crystal; symmetry; system; theory; remark; result
the reaction Ru(C2H5)Cp(CO)2* → Ru(C2H5)(CO)2* + (Cp)* on Ru(0001) precovered with 7.5 H per nm²; -; 1.59 nm² cell; rev-vdW-DF2; "this method missed its lab check on clean surfaces' barriers; DFT didn't follow the whole path; the clean surface's value is doubtful; it binds differently on the clean surface"; transition-state destabilization relative to the clean surface, both energies referenced to the gas (positive = less stable) 0.20 eV
neutral B atom interacting with a neutral Mo atom in vacuum; -; lowest electronic state found, spin-unrestricted; scalar-relativistic r2SCAN; -; "2M_S at R = 0.4 Å 1; 2M_S at R = 0.45 Å 1; 2M_S at R = 0.5 Å 1; 2M_S at R = 0.6 Å 1; 2M_S at R = 0.7 Å 1; 2M_S at R = 0.8 Å 1"
monoclinic hafnium oxide; #14; Cr atom occupying a Hf lattice site; r2SCAN with HSE06 band edges; "such peaks were too low in GaN; this method missed its lab check on levels"; emission peak energy for radiative electron capture in charge state 0 2.82 eV
α-cristobalite SiO2(101) with 4.9 Q³ silanols/nm²; -; "C atom (in C12H15HfS; bonded to 3 C and Hf; one of 2 alike) of the adsorbed product of the step O-Hf(MeCp)2(OMe)* + H2S → O-Hf(MeCp)2(SH)* + MeOH (earlier: Hf(MeCp)2Me(OMe) binds at O-H and loses Me as CH4), coverage 0.61 per nm²"; r2SCAN on r2SCAN+rVV10 geometries; the product may have lower forms; "atoms-in-molecules (AIM) charge on C in the ground state -0.21 e; C Bader charge (core-hole state, incl. hole charge) -1.25 e; Bader electrons gained by the adsorbate upon core-hole creation (overestimates the charge transfer) 0.09; initial-state C 1s CLS range over like atoms (max − min) 0.22 eV"
transition state of the gas-phase silylation Co(acac)2 + SiH4 → Co(SiH3)(acac) + Hacac; -; "quartet path; Hacac: acetylacetone (enol), acac: acetylacetonate"; ωB97X-D3(BJ); -; "length of the breaking Co–O bond 1.97 Å; Mayer bond order of the breaking Co–O bond 0.55; length of the breaking H–Si bond 1.89 Å; Mayer bond order of the breaking H–Si bond 0.37; bond-forming Co···Si distance 2.51 Å; Mayer bond order (MBO) of the Co–Si bond being formed 0.60"
gas-phase dissociative ionization e⁻ + Mo(dmae) → Mo + dmae⁺ (rearranged) + 2 e⁻; -; dmae: 2-dimethylaminoethoxo; PBE0-D3(BJ)//ωB97X-D3(BJ); not checked against measurements; 0 K thermochemical limit for the reaction 8.12 eV
amorphous form of InGaZnO4; -; "Zn atom (bonded to 4 O; 3.84 Å from the defect) at interstitial H (charge +1; as a hydroxyl; nearest metals Zn at 2.5 Å, Zn at 2.5 Å, In at 2.6 Å, Zn at 2.7 Å and Ga at 3.1 Å)"; HSE06 on r2SCAN geometries; "such values missed their lab check; a learned potential made the glass; includes a lasting rearrangement of the glass"; ⁶⁷Zn quadrupolar coupling constant C_Q 23.0 MHz
gas-phase dissociation TiF4(NMe3)⁻ → TiF3(NMe3) + F⁻; -; -; ωB97M-V//ωB97X-D3(BJ); not checked against measurements; fragmentation energy at 0 K 3.20 eV
vacancy-compensated Y-doped Pca2₁ ZrO2 (Y on 12.5% of cation sites, vacancies on 3.12% of O sites) with the dopants filling adjacent cation planes normal to b in turn; -; stress-free, Zr28Y4O62 cell, single domain, axis 1 the long one and 3 along the polarization as counted from fluorite; hybrid DFT (HSE06); "not checked against measurements; the polar phase is strongly distorted"; "piezoelectric modulus d31 -1.3 pm/V; piezoelectric modulus d32 -2.2 pm/V; piezoelectric modulus d15 -0.3 pm/V; piezoelectric modulus d24 11.0 pm/V"
Si(110), with one H on each top Si atom, after adsorbing 4.8 HCl per nm²; -; 1.25 nm² cell; r2SCAN+rVV10; "a rebuilt layer, which a real surface needn't reach; this method missed its lab check on level shifts"; "valence band maximum of the slab's upper half relative to vacuum -5.69 eV; E_CBM − E_vac for the slab's top half -4.34 eV"
substitutional Ir at a top-layer Al site of the Al/Sc-terminated Al3Sc(111) surface; -; -; r2SCAN+rVV10 on rescaled rev-vdW-DF2 geometries; the same calculation in rev-vdW-DF2 missed its lab check on pure metals; "reaction energy ΔE for host + Ir(s) → Ir-substituted host + Al(s) -0.55 eV; segregation energy E_seg with respect to the same type of site at a depth of 4.9 Å (negative if this site is favoured) 0.50 eV"
a Si dangling bond (backed by two Ge and one Si) with N in place of the Si near the interface of HfO2/SiO2 on Si0.75Ge0.25(001) strained to Si; -; 0.6 Å into the Si0.75Ge0.25 from interface 4, the lower (001) face of Si0.75Ge0.25 against SiO2; hybrid DFT (HSE06); "one site in one model; shallow levels aren't counted"; lowest-energy charge state over the entire Si0.75Ge0.25 bandgap 0.00 e
vacuum-separated ZrO2 (100) slab containing 6 cation planes and constructed from the non-centrosymmetric orthorhombic structure (space group Pca2_1); -; polar axis c, 1×2 cell, bare, doped with 1 Al for Zr and 1 interstitial H per 51 Å² cell, dopants in the middle layers; LDA on r2SCAN+rVV10 geometries; "not checked against measurements; the doped film is only metastable"; "energy to incorporate Al from α-Al₂O₃ and H2O while expelling monoclinic ZrO2 0.503 eV per Al; magnitude of the doping-induced change in the vacuum-level step 0.07 eV"
GaN with 8.33% cation-site La doping in the layered-hexagonal (h-BN-type) phase, layers held planar; -; clamped to the wurtzite phase's (0001) plane at -2% biaxial strain, one quasi-random Ga44La4N48 cell; DFT (LDA); not checked against measurements; "a lattice parameter 3.158 Å; lattice constant c 5.753 Å"
wurtzite aluminum nitride; -; P atom occupying an Al lattice site, neutral; hybrid DFT (HSE06); -; "P–N distance to the 3 nearest N neighbors 1.77 Å; radial force constant kr between P and each of its 3 nearest N neighbours 10.8 eV/Å²; d(P–N) for the 4th nearest N atom 2.79 Å; spring constant along the line from phosphorus to the 4th closest nitrogen atom 1.1 eV/Å²"
MoHCp2 adsorbed on Mo(321); -; -; rev-vdW-DF2; some starts fell apart, so it may be short-lived; "d_min(Mo_ads-Mo_surf) 2.53 Å; d(C_ads–Mo_surf), shortest 2.24 Å; d(H_ads–Mo_surf), shortest 1.91 Å; longest Mo–C bond in the adsorbed species 2.54 Å; r_max(C–C), adsorbate-internal bonds 1.54 Å; adsorbate C–H bond length 1.14 Å"
gas-phase dissociation Zr(allyl)Cl3⁺ → Zr(allyl)Cl2 + Cl⁺; -; -; ωB97M-V//ωB97X-D3(BJ); not checked against measurements; fragmentation energy at 0 K 8.93 eV
gaseous Zn(nPr); -; name: propylzinc; ωB97M-V//ωB97X-D3(BJ); -; "Zn 4s contribution to the orbital from which the electron is removed in vertical ionisation 48 %; C 2p contribution to the orbital from which the electron is removed in vertical ionisation 30 %; C 2s contribution to the orbital from which the electron is removed in vertical ionisation 5 %; weight of the vertical-ionisation hole orbital outside the span of the occupied free-atom shells 13 %; RMS radius of the orbital vacated by vertical ionization 2.0 Å"
F⁻-assisted hydrolysis of the Si–Si bond in the silicon cluster model Si(SiH3)F2-SiH3 in aqueous solution; -; 3 further explicit waters, etchant at 1 mol/L, associative path; ωB97M-V/SMD//B3LYP-D4; this method missed its lab check; "ΔG of the reactant complex vs. separated reactants (25 °C) 18.7 kJ mol⁻¹; Gibbs activation energy ΔG‡ of TS1 measured from the separate reactants (2 H transfers with formation of the Si-O bond, 25 °C) 40.0 kJ mol⁻¹; ΔG(INT1, adduct) at 25 °C relative to separated reactants 6.1 kJ mol⁻¹; ΔG(separated reactants → TS2) for Si–Si bond cleavage at 25 °C 52.9 kJ mol⁻¹; ΔG of the second intermediate vs. separated reactants (bond broken, new group bound to the center, 25 °C) 41.3 kJ mol⁻¹; Gibbs free energy of the product complex relative to the separated reactants at 25 °C -103.9 kJ mol⁻¹"
solid Cr(C8H10)(CO)3 (C8H10 has SMILES Cc1cccc(C)c1); -; molecular crystal, space group P21/m, 2 formula units per primitive cell; PBE0-D4//rev-vdW-DF2; the same calculation in rev-vdW-DF2 missed its lab check on differences between like compounds; "electronic sublimation energy (no vibrational corrections) 101.0 kJ mol⁻¹; ΔH_subl at T = 298 K 95.0 kJ mol⁻¹; D4 contribution to ΔE_sub (static) 89.0 kJ mol⁻¹"
one molybdenum atom incorporated on the nickel sublattice of NiSi at 1.6 Å below the Ni/Si-terminated (010) face; -; axes b < a < c; r2SCAN+rVV10 on rescaled rev-vdW-DF2 geometries; the same calculation in rev-vdW-DF2 missed its lab check on pure metals; "Mo-on-Ni substitutional formation energy E_form with chemical potentials from the elemental solids (Ni ferromagnetic) 1.16 eV; segregation energy E_seg with respect to the same type of site at a depth of 5.0 Å (negative if this site is favoured) -0.65 eV"
neutral Be atom interacting with a neutral Rb atom in vacuum; -; lowest electronic state found; scalar-relativistic r2SCAN; -; "energy gap between the two lowest electronic configurations found at 0.9 Å 0.06 eV; energy gap between the two lowest electronic configurations found at 1 Å 0.04 eV; energy gap between the two lowest electronic configurations found at 1.1 Å 0.09 eV; energy gap between the two lowest electronic configurations found at 1.2 Å 0.23 eV; energy gap between the two lowest electronic configurations found at 1.3 Å 0.34 eV; energy gap between the two lowest electronic configurations found at 1.4 Å 0.40 eV"
amorphous phase of In-Ga-Zn-O with 1:1:4 cation stoichiometry; -; "O atom (bonded to 1 Ga and 2 Zn; 2.73 Å from the defect) at an O vacancy holding two H (charge +2; as one H on metal and a hydroxyl; the missing O was bonded to 4 Zn; nearest metals Zn at 2.0 Å, Zn at 2.3 Å, Zn at 2.3 Å, Zn at 2.3 Å and Zn at 3.5 Å)"; LAK on r2SCAN geometries; "such values missed their lab check; a learned potential made the glass"; ¹⁷O C_Q 4.50 MHz
bare (111) face of copper; -; full inhibitor layer of octylphosphonic acid (bound by OctPO3H2 → PC8H18O3* + ½ H2), 1.48 nm² cell, 5.4 molecules per nm²; r2SCAN+rVV10; this method missed its lab check on layers' densities and losses; "mean per-molecule reaction energy (ΔE) -2.07 eV; ΔE_rxn for re-adsorbing the most weakly bound molecule -1.97 eV"